{"compound": "Sr2PdPtAs2", "space_group": "Pc", "method": "GGA-PBEsol", "heat of formation [eV/atom]": -1.00}